First-principles data

[r²SCAN+rVV10] triclinic C13H10O4 [No. 2]: electron effective mass at 10° from [01−1] = 2.6 mₑ, electron effective mass at 11° from the a axis = 7.7 mₑ, electron effective mass at 7° from [1−1−1] = 21 mₑ
[r2SCAN meta-GGA] Ag4Se2S [C2/m]: intensity reflection coefficient at 450 nm = 34 %, intensity reflection coefficient at 550 nm = 35 %, intensity reflection coefficient at 633 nm = 31 %, intensity reflection coefficient at 650 nm = 30 %
[r²SCAN+U] LaW9O28 [P6mm]: La 5d electron count per atom (filled states) = 1.2, centre of gravity of the occupied La 5d states with respect to the Fermi energy = -4.10 eV, La 4f electron count per atom (filled states) = 0.4, centre of gravity of the occupied La 4f states with respect to the Fermi energy = -2.29 eV, W 5d electron count per atom (filled states) = 3.0, centre of gravity of the occupied W 5d states with respect to the Fermi energy = -6.82 eV
[r2SCAN meta-GGA] tetragonal Mg4Pt5Ta [No. 123]: C_abs/V of a small sphere in water (400–700 nm) = 19 μm²/μm³, C_abs/V of a small sphere in water (700–1350 nm) = 3.7 μm²/μm³
[r2SCAN meta-GGA] Mn2CoInC [P4/mmm]: In 5p electron count per atom (filled states) = 2.7, centre of gravity of the occupied In 5p states with respect to the Fermi energy = -3.56 eV, C 2p electron count per atom (filled states) = 3.6, centre of gravity of the occupied C 2p states with respect to the Fermi energy = -4.97 eV
[r2SCAN meta-GGA] orthorhombic GaMg2MnN4 [No. 31]: Vzz at the Mg nucleus = -1.06 ×10²¹ V/m², ηQ(Mg) = 0.48, size of the Mg NMR quadrupolar coupling CQ = 5.10 MHz, highest Mg NQR frequency = 1.47 MHz, Vzz at the Mn nucleus = 3.37 ×10²¹ V/m², ηQ(Mn) = 0.04
[r2SCAN meta-GGA] tetragonal GaPt3Si4Y2 [No. 115]: imaginary dielectric function ε2 (interband only) at 3 eV = 15, imaginary dielectric function ε2 (interband only) at 5 eV = 8.3
[r2SCAN meta-GGA] monoclinic AgCu2Zn2 [No. 12]: unscreened Drude plasma energy = 8.96 eV, smallest principal value of unscreened ħω_p = 8.02 eV, lowest-energy plasmon = 10.09 eV, quasi-static Q_LSPR (−ε1/ε2) at 633 nm = 4.8, percentage of solar radiation absorbed by an opaque slab = 17 %, visible transmittance T_vis at a film thickness of 10 nm = 51 %
[r2SCAN meta-GGA] monoclinic Ac2CeN4Pa [No. 10]: closest Pa–N contact distance = 2.33 Å, closest Ce–N contact distance = 2.52 Å, closest Ac–N contact distance = 2.74 Å
[r2SCAN meta-GGA] tetragonal Al2IrNb [No. 123]: C_abs/V of a small sphere in water (400–700 nm) = 14 μm²/μm³, C_abs/V of a small sphere in water (700–1350 nm) = 5.4 μm²/μm³
[r²SCAN+rVV10] monoclinic CuPdTe4 [No. 10]: ωp = 4.52 eV, Fermi velocity vF (rms) = 6.11 ×10⁵ m/s, resistivity–mean free path product (ρλ) = 15.8 ×10⁻¹⁶ Ω m², plasma frequency along the direction where it is lowest = 2.91 eV, largest principal plasma frequency = 6.20 eV, resistivity–mean free path product along the best axis = 9.23 ×10⁻¹⁶ Ω m²
[r2SCAN meta-GGA] tetragonal In3Zn [No. 123]: ⟨V_Bader⟩(Zn) = 18.2 Å^3, ⟨V_Bader⟩(In) = 25.0 Å^3
[r2SCAN meta-GGA] rhombohedral AuIn4Rh2 [No. 166]: DOS(EF) = 0.41 per eV per atom
[r2SCAN meta-GGA] trigonal AlO6OsPb [No. 149]: density-of-states mass of conduction electrons = 4.5 mₑ, electron effective density of states (Nc) at 300 K = 2.4e+20 per cm³, ΔE to next CB (same spin) = 0.38 eV, effective mass of a hole (m*h) = 2.1 mₑ, density of states effective mass of holes = 3.5 mₑ, effective density of states at the valence band edge at 300 K = 1.6e+20 per cm³
[r2SCAN meta-GGA] tetragonal AuCa5Ga4 [No. 123]: ωp = 5.68 eV, Fermi velocity vF (rms) = 7.98 ×10⁵ m/s, resistivity–mean free path product (ρλ) = 12.9 ×10⁻¹⁶ Ω m², plasma frequency along the direction where it is lowest = 4.94 eV, largest principal plasma frequency = 6.02 eV, resistivity–mean free path product along the best axis = 11.4 ×10⁻¹⁶ Ω m²
[r²SCAN+rVV10] NpH3CPO5 [P-1], 237Np Mössbauer spectrum: Np isomer shift relative to NpAl2 = -45 mm/s
[r²SCAN shifted to the HSE06 gap] orthorhombic Na2O3Pt [No. 70]: RI (long-wavelength limit) = 2.19, high-frequency relative permittivity = 4.77, index of refraction at 589 nm = 2.28, Δn(λ → ∞) = 0.136, double refraction for 589 nm light = 0.160, Abbe's number = 16
[r2SCAN meta-GGA] Mg2Pd4InSn [R-3m]: Vzz at the Mg nucleus = -0.03 ×10²¹ V/m², Vzz at the In nucleus = 0.88 ×10²¹ V/m², ηQ(In) = 0.00, size of the In NMR quadrupolar coupling CQ = 16.4 MHz, highest In NQR frequency = 2.74 MHz, Vzz at the Sn nucleus = -0.94 ×10²¹ V/m²
[r2SCAN meta-GGA] lammerite-β (Cu3(AsO4)2) [P21/c]: hole eff. mass (b direction) = 4.0 mₑ, m*h,∥c = 4.4 mₑ
[r²SCAN+U shifted to the HSE06 gap] triclinic Mn5(HAsO4)2(AsO4)2·10H2O [No. 2]: photon energy at which the direct absorption coefficient reaches 1 μm⁻¹ = 4.66 eV, calculated onset–gap separation (E_onset − E_gap) = 0.90 eV, photon energy at which the direct absorption coefficient reaches 10 μm⁻¹ = 5.53 eV, direct absorption coefficient at 589 nm = 0.00 per μm, ideal PCE at 0.5 μm absorber thickness (direct transitions only) = 0.0 %
[r2SCAN meta-GGA] tetragonal Al4NiSi2Th [No. 123]: dip position in the reflection spectrum = 630 nm, dip reflectance = 55 %
[r2SCAN meta-GGA] orthorhombic Fe5V6W [No. 71]: 3d-projected local density of states at the Fermi level per eV per vanadium atom = 0.90, 5d-projected local density of states at the Fermi level per eV per tungsten atom = 0.24, 3d-projected local density of states at the Fermi level per eV per iron atom = 0.41
[r2SCAN meta-GGA] hexagonal AuC2Ti4Zn [No. 187]: DOS(EF) (with SOC) = 0.69 per eV per atom
[r²SCAN+rVV10] orthorhombic Ge2Se2SnTe [No. 36]: elastic stiffness C44 = 8.5 GPa, elastic stiffness C55 = 4.1 GPa, elastic stiffness C66 = -0.1 GPa